First-principles data

We ran DFT-PBEsol on a neutral carbon interstitial defect in trigonal NiPdP in P31m (27-atom cell) and found that its maximum atomic displacement in the host lattice is 0.756 Å.
When substitutional antimony on the selenium site (site 5 of 7) in monoclinic ordered AlSe₀.₈₇₅S₀.₁₂₅ in Pm (1 in 14) is calculated with DFT (LDA), the substitution energy E_sub is 2.6 eV.
When cinnabar HgTe in P3₁21 is calculated with DFT-PBEsol, the a-axis length is 4.518 Å, the length of lattice vector c is 10.17 Å, the density is 9.095 g/cm^3, the mean nearest-neighbour distance is 2.743 Å and the shortest interatomic distance is 2.743 Å. In the lab, HgTe (zincblende, F-43m) shows a density of 8.2 g/cm³.
When the (100) surface of tetragonal Ga₃AsSb₂ in I4̄m2 (4.2 Å film) is calculated with DFT-PBEsol, the ionization potential (IP) is 4.8 eV.
When a neutral Hg vacancy (site 1 of 2) in Mg2Cd3Hg3Se8 in P222 (32-atom cell) is calculated with DFT-PBE, the mean radial shift ⟨Δr⟩ of the defect's first neighbours (negative if inward) is -0.159 Å and the maximum atomic displacement in the host lattice is 0.176 Å.
When a neutral H interstitial in NbSiC2 in P63mc (32-atom cell, from the pure elements) is calculated with DFT-r2SCAN (remark: doubtful: it includes the strain energy of another functional's geometry), the formation enthalpy is -0.2 eV.
We ran PBE+D3 on the (112̄0) surface of rhombohedral MgLiH₃ in R3c (7.4 Å film) (remark: doubtful: it includes the strain energy of another functional's geometry) and found that its surface energy γ is 0.9 J/m².
We ran DFT-PBE on a neutral palladium vacancy defect in rhombohedral AuPd in R3̄m (32-atom cell) (remark: doubtful) and found that its density of states within about 0.4 eV of the Fermi energy is 0.673 states/eV per atom.
When a neutral titanium vacancy defect in tetragonal ordered Zr₀.₅Ti₀.₅O₂ in I4̄m2 (30-atom cell, from the pure elements) is calculated with DFT (LDA) (remark: doubtful: it includes the strain energy of another functional's geometry), the formation enthalpy is 16.0 eV.
When the (110) surface of cubic GdO in F4̄3m (5.7 Å film) is calculated with DFT-PBE (remark: not the ground state), the WF is 2.8 eV.
We ran DFT-r2SCAN on the (110) surface of zinc-blende AlAs in F-43m (4.1 Å film) and found that its ionization potential (IP) is 5.9 eV. In experiments on AlAs (F-43m), the ionisation energy is 6 eV.
We ran DFT (LDA) on substitutional arsenic on the selenium site (site 3 of 4) in monoclinic ordered Hf₀.₇₅Ti₀.₂₅Se₂ in P2/m (1 in 16) (remark: doubtful: it includes the strain energy of another functional's geometry) and found that its substitution energy E_sub is 1.8 eV.